First-principles data

With r2SCAN meta-GGA, we obtain for Cr5CoIr6 (Immm) a free-carrier plasma frequency of 3.38 eV, an rms Fermi velocity ⟨v_F²⟩^(1/2) of 2.75 ×10⁵ m/s, a resistivity–mean free path product (ρλ) of 13.0 ×10⁻¹⁶ Ω m², an ω_p,min of 2.79 eV, a maximum plasma energy ħω_p of 4.24 eV and a ρ_0λ along the best axis of 8.45 ×10⁻¹⁶ Ω m².
Calculations on BrCl4NSc4 (C2/m) with r2SCAN meta-GGA yield a free-carrier plasma frequency of 1.45 eV, an rms Fermi velocity ⟨v_F²⟩^(1/2) of 3.43 ×10⁵ m/s, a resistivity–mean free path product (ρλ) of 88.5 ×10⁻¹⁶ Ω m², an ω_p,min of 0.21 eV, a maximum plasma energy ħω_p of 2.49 eV and a ρ_0λ along the best axis of 30.6 ×10⁻¹⁶ Ω m².
With r2SCAN meta-GGA, we obtain for Y2Cu2Si3 (Cmcm) a free-carrier plasma frequency of 2.80 eV, an rms Fermi velocity ⟨v_F²⟩^(1/2) of 4.88 ×10⁵ m/s, a resistivity–mean free path product (ρλ) of 33.1 ×10⁻¹⁶ Ω m², an ω_p,min of 1.80 eV, a maximum plasma energy ħω_p of 3.24 eV and a ρ_0λ along the best axis of 25.7 ×10⁻¹⁶ Ω m².
Calculations on BaLa2Zn (P4/mmm) with r2SCAN meta-GGA yield a free-carrier plasma frequency of 1.98 eV, an rms Fermi velocity ⟨v_F²⟩^(1/2) of 2.56 ×10⁵ m/s, a resistivity–mean free path product (ρλ) of 35.9 ×10⁻¹⁶ Ω m², an ω_p,min of 1.54 eV, a maximum plasma energy ħω_p of 2.17 eV and a ρ_0λ along the best axis of 32.0 ×10⁻¹⁶ Ω m².
Calculations on MgO6SbSr2 (R-3) with r2SCAN meta-GGA yield a free-carrier plasma frequency of 1.69 eV, an rms Fermi velocity ⟨v_F²⟩^(1/2) of 1.77 ×10⁵ m/s, a resistivity–mean free path product (ρλ) of 33.4 ×10⁻¹⁶ Ω m², an ω_p,min of 1.61 eV, a maximum plasma energy ħω_p of 1.82 eV and a ρ_0λ along the best axis of 29.0 ×10⁻¹⁶ Ω m².
Calculations on ordered LaNi2As0.5P1.5 (P-4m2) with r2SCAN meta-GGA yield a free-carrier plasma frequency of 3.66 eV, an rms Fermi velocity ⟨v_F²⟩^(1/2) of 4.70 ×10⁵ m/s, a resistivity–mean free path product (ρλ) of 18.3 ×10⁻¹⁶ Ω m², an ω_p,min of 2.60 eV, a maximum plasma energy ħω_p of 4.09 eV and a ρ_0λ along the best axis of 14.4 ×10⁻¹⁶ Ω m².
With r2SCAN meta-GGA, we obtain for beta-FeHTi (Pmma) a free-carrier plasma frequency of 3.86 eV, an rms Fermi velocity ⟨v_F²⟩^(1/2) of 3.85 ×10⁵ m/s, a resistivity–mean free path product (ρλ) of 13.8 ×10⁻¹⁶ Ω m², an ω_p,min of 3.57 eV, a maximum plasma energy ħω_p of 4.08 eV and a ρ_0λ along the best axis of 12.1 ×10⁻¹⁶ Ω m².
Calculations on Au2Bi4Rh (C2/m) with r2SCAN+rVV10 yield a free-carrier plasma frequency of 3.53 eV, an rms Fermi velocity ⟨v_F²⟩^(1/2) of 4.96 ×10⁵ m/s, a resistivity–mean free path product (ρλ) of 21.3 ×10⁻¹⁶ Ω m², an ω_p,min of 3.07 eV, a maximum plasma energy ħω_p of 3.97 eV and a ρ_0λ along the best axis of 17.9 ×10⁻¹⁶ Ω m².
Calculations on AuCd3Li8 (Cm) with r2SCAN meta-GGA yield a free-carrier plasma frequency of 5.71 eV, an rms Fermi velocity ⟨v_F²⟩^(1/2) of 8.01 ×10⁵ m/s, a resistivity–mean free path product (ρλ) of 12.9 ×10⁻¹⁶ Ω m², an ω_p,min of 5.30 eV, a maximum plasma energy ħω_p of 6.28 eV and a ρ_0λ along the best axis of 11.1 ×10⁻¹⁶ Ω m².
Calculations on Ag3Br8Mn2 (C2/m) with r2SCAN+U+rVV10 yield a free-carrier plasma frequency of 0.88 eV, an rms Fermi velocity ⟨v_F²⟩^(1/2) of 1.26 ×10⁵ m/s, a resistivity–mean free path product (ρλ) of 88.2 ×10⁻¹⁶ Ω m², an ω_p,min of 0.24 eV, a maximum plasma energy ħω_p of 1.08 eV and a ρ_0λ along the best axis of 59.8 ×10⁻¹⁶ Ω m².
With r2SCAN meta-GGA, we obtain for ordered Mg0.5Zn0.5Zr2 (P4/mmm) a free-carrier plasma frequency of 3.42 eV, an rms Fermi velocity ⟨v_F²⟩^(1/2) of 3.16 ×10⁵ m/s, a resistivity–mean free path product (ρλ) of 14.7 ×10⁻¹⁶ Ω m², an ω_p,min of 2.75 eV, a maximum plasma energy ħω_p of 3.70 eV and a ρ_0λ along the best axis of 12.3 ×10⁻¹⁶ Ω m².
Calculations on CMn5Si (Cmcm) with r2SCAN meta-GGA yield a free-carrier plasma frequency of 1.83 eV, an rms Fermi velocity ⟨v_F²⟩^(1/2) of 1.58 ×10⁵ m/s, a resistivity–mean free path product (ρλ) of 26.3 ×10⁻¹⁶ Ω m², an ω_p,min of 1.49 eV, a maximum plasma energy ħω_p of 2.10 eV and a ρ_0λ along the best axis of 21.3 ×10⁻¹⁶ Ω m².
With r2SCAN meta-GGA, we obtain for AlNTi2 (R3m) a free-carrier plasma frequency of 3.89 eV, an rms Fermi velocity ⟨v_F²⟩^(1/2) of 4.19 ×10⁵ m/s, a resistivity–mean free path product (ρλ) of 14.2 ×10⁻¹⁶ Ω m², an ω_p,min of 2.92 eV, a maximum plasma energy ħω_p of 4.29 eV and a ρ_0λ along the best axis of 12.6 ×10⁻¹⁶ Ω m².
With r2SCAN meta-GGA, we obtain for ScZr2Ru (Imm2) a free-carrier plasma frequency of 3.60 eV, an rms Fermi velocity ⟨v_F²⟩^(1/2) of 4.07 ×10⁵ m/s, a resistivity–mean free path product (ρλ) of 16.8 ×10⁻¹⁶ Ω m², an ω_p,min of 3.44 eV, a maximum plasma energy ħω_p of 3.82 eV and a ρ_0λ along the best axis of 14.6 ×10⁻¹⁶ Ω m².
Calculations on Y5SbS5 (C2/m) with r2SCAN+rVV10 yield a free-carrier plasma frequency of 3.65 eV, an rms Fermi velocity ⟨v_F²⟩^(1/2) of 6.80 ×10⁵ m/s, a resistivity–mean free path product (ρλ) of 26.0 ×10⁻¹⁶ Ω m², an ω_p,min of 3.08 eV, a maximum plasma energy ħω_p of 4.08 eV and a ρ_0λ along the best axis of 21.3 ×10⁻¹⁶ Ω m².
Calculations on AlAuZr (Pnma) with r2SCAN meta-GGA yield a free-carrier plasma frequency of 3.17 eV, an rms Fermi velocity ⟨v_F²⟩^(1/2) of 3.99 ×10⁵ m/s, a resistivity–mean free path product (ρλ) of 20.8 ×10⁻¹⁶ Ω m², an ω_p,min of 2.79 eV, a maximum plasma energy ħω_p of 3.59 eV and a ρ_0λ along the best axis of 16.5 ×10⁻¹⁶ Ω m².
With r2SCAN meta-GGA, we obtain for MnV2W (P4/mmm) a free-carrier plasma frequency of 4.37 eV, an rms Fermi velocity ⟨v_F²⟩^(1/2) of 4.92 ×10⁵ m/s, a resistivity–mean free path product (ρλ) of 13.2 ×10⁻¹⁶ Ω m², an ω_p,min of 2.77 eV, a maximum plasma energy ħω_p of 4.99 eV and a ρ_0λ along the best axis of 10.2 ×10⁻¹⁶ Ω m².
With r2SCAN meta-GGA, we obtain for AuBaIn2Sn (Imm2) a free-carrier plasma frequency of 4.51 eV, an rms Fermi velocity ⟨v_F²⟩^(1/2) of 7.53 ×10⁵ m/s, a resistivity–mean free path product (ρλ) of 19.2 ×10⁻¹⁶ Ω m², an ω_p,min of 3.44 eV, a maximum plasma energy ħω_p of 5.08 eV and a ρ_0λ along the best axis of 14.8 ×10⁻¹⁶ Ω m².
With r2SCAN meta-GGA, we obtain for Ag3SiY2 (Fmmm) a free-carrier plasma frequency of 3.24 eV, an rms Fermi velocity ⟨v_F²⟩^(1/2) of 3.82 ×10⁵ m/s, a resistivity–mean free path product (ρλ) of 20.6 ×10⁻¹⁶ Ω m², an ω_p,min of 2.58 eV, a maximum plasma energy ħω_p of 3.56 eV and a ρ_0λ along the best axis of 17.5 ×10⁻¹⁶ Ω m².
Calculations on SrNbRuAs2 (I-4m2) with r2SCAN meta-GGA yield a free-carrier plasma frequency of 2.66 eV, an rms Fermi velocity ⟨v_F²⟩^(1/2) of 3.60 ×10⁵ m/s, a resistivity–mean free path product (ρλ) of 26.4 ×10⁻¹⁶ Ω m², an ω_p,min of 1.05 eV, a maximum plasma energy ħω_p of 3.17 eV and a ρ_0λ along the best axis of 18.9 ×10⁻¹⁶ Ω m².
Calculations on Y4SiTe3 (Cmmm) with r2SCAN+rVV10 yield a free-carrier plasma frequency of 3.43 eV, an rms Fermi velocity ⟨v_F²⟩^(1/2) of 5.64 ×10⁵ m/s, a resistivity–mean free path product (ρλ) of 24.9 ×10⁻¹⁶ Ω m², an ω_p,min of 3.27 eV, a maximum plasma energy ħω_p of 3.66 eV and a ρ_0λ along the best axis of 22.4 ×10⁻¹⁶ Ω m².
With r2SCAN meta-GGA, we obtain for Pt4Sn3Sr2Zn (P-4m2) a free-carrier plasma frequency of 4.43 eV, an rms Fermi velocity ⟨v_F²⟩^(1/2) of 5.81 ×10⁵ m/s, a resistivity–mean free path product (ρλ) of 15.5 ×10⁻¹⁶ Ω m², an ω_p,min of 3.39 eV, a maximum plasma energy ħω_p of 4.87 eV and a ρ_0λ along the best axis of 12.7 ×10⁻¹⁶ Ω m².
With r2SCAN meta-GGA, we obtain for Fe3IrNb2 (R-3m) a free-carrier plasma frequency of 2.60 eV, an rms Fermi velocity ⟨v_F²⟩^(1/2) of 1.96 ×10⁵ m/s, a resistivity–mean free path product (ρλ) of 15.9 ×10⁻¹⁶ Ω m², an ω_p,min of 2.44 eV, a maximum plasma energy ħω_p of 2.68 eV and a ρ_0λ along the best axis of 15.1 ×10⁻¹⁶ Ω m².
Calculations on CaGa6Mg (Pmm2) with r2SCAN meta-GGA yield a free-carrier plasma frequency of 5.82 eV, an rms Fermi velocity ⟨v_F²⟩^(1/2) of 9.19 ×10⁵ m/s, a resistivity–mean free path product (ρλ) of 14.3 ×10⁻¹⁶ Ω m², an ω_p,min of 3.85 eV, a maximum plasma energy ħω_p of 7.19 eV and a ρ_0λ along the best axis of 10.4 ×10⁻¹⁶ Ω m².
With r2SCAN meta-GGA, we obtain for Mg2NbPt3 (P4/mmm) a free-carrier plasma frequency of 5.89 eV, an rms Fermi velocity ⟨v_F²⟩^(1/2) of 7.29 ×10⁵ m/s, a resistivity–mean free path product (ρλ) of 11.1 ×10⁻¹⁶ Ω m², an ω_p,min of 5.80 eV, a maximum plasma energy ħω_p of 6.05 eV and a ρ_0λ along the best axis of 10.5 ×10⁻¹⁶ Ω m².
Calculations on CaLa4Zn (P4/mmm) with r2SCAN meta-GGA yield a free-carrier plasma frequency of 2.39 eV, an rms Fermi velocity ⟨v_F²⟩^(1/2) of 2.69 ×10⁵ m/s, a resistivity–mean free path product (ρλ) of 24.8 ×10⁻¹⁶ Ω m², an ω_p,min of 1.84 eV, a maximum plasma energy ħω_p of 2.62 eV and a ρ_0λ along the best axis of 21.4 ×10⁻¹⁶ Ω m².
Calculations on Al4LaMg (P6/mmm) with r2SCAN meta-GGA yield a free-carrier plasma frequency of 4.38 eV, an rms Fermi velocity ⟨v_F²⟩^(1/2) of 6.44 ×10⁵ m/s, a resistivity–mean free path product (ρλ) of 17.9 ×10⁻¹⁶ Ω m², an ω_p,min of 2.34 eV, a maximum plasma energy ħω_p of 5.10 eV and a ρ_0λ along the best axis of 13.5 ×10⁻¹⁶ Ω m².
With r2SCAN meta-GGA, we obtain for Al3ZnZr2 (R-3m) a free-carrier plasma frequency of 2.70 eV, an rms Fermi velocity ⟨v_F²⟩^(1/2) of 3.47 ×10⁵ m/s, a resistivity–mean free path product (ρλ) of 24.3 ×10⁻¹⁶ Ω m², an ω_p,min of 2.57 eV, a maximum plasma energy ħω_p of 2.77 eV and a ρ_0λ along the best axis of 23.3 ×10⁻¹⁶ Ω m².
With r2SCAN+U, we obtain for Cl2CrFK (P4/mmm) a free-carrier plasma frequency of 0.33 eV, an rms Fermi velocity ⟨v_F²⟩^(1/2) of 1.55 ×10⁵ m/s, a resistivity–mean free path product (ρλ) of 762 ×10⁻¹⁶ Ω m², an ω_p,min of 0.07 eV, a maximum plasma energy ħω_p of 0.40 eV and a ρ_0λ along the best axis of 519 ×10⁻¹⁶ Ω m².
With r2SCAN meta-GGA, we obtain for Ga4Ir3MgY2 (P-4m2) a free-carrier plasma frequency of 4.32 eV, an rms Fermi velocity ⟨v_F²⟩^(1/2) of 5.16 ×10⁵ m/s, a resistivity–mean free path product (ρλ) of 14.2 ×10⁻¹⁶ Ω m², an ω_p,min of 2.05 eV, a maximum plasma energy ħω_p of 5.09 eV and a ρ_0λ along the best axis of 10.3 ×10⁻¹⁶ Ω m².
Calculations on Ca2LaSnO (P4/mmm) with r2SCAN meta-GGA yield a free-carrier plasma frequency of 3.07 eV, an rms Fermi velocity ⟨v_F²⟩^(1/2) of 3.83 ×10⁵ m/s, a resistivity–mean free path product (ρλ) of 21.3 ×10⁻¹⁶ Ω m², an ω_p,min of 3.02 eV, a maximum plasma energy ħω_p of 3.17 eV and a ρ_0λ along the best axis of 19.4 ×10⁻¹⁶ Ω m².
With r2SCAN meta-GGA, we obtain for Ca2Mn2P2N (C2/m) a free-carrier plasma frequency of 2.27 eV, an rms Fermi velocity ⟨v_F²⟩^(1/2) of 4.25 ×10⁵ m/s, a resistivity–mean free path product (ρλ) of 40.8 ×10⁻¹⁶ Ω m², an ω_p,min of 0.36 eV, a maximum plasma energy ħω_p of 3.86 eV and a ρ_0λ along the best axis of 14.1 ×10⁻¹⁶ Ω m².